Q: What does r²SCAN give for rhombohedral Eu6IO12 [R-3]?
A: The enthalpy of formation is -2.7 eV atom⁻¹.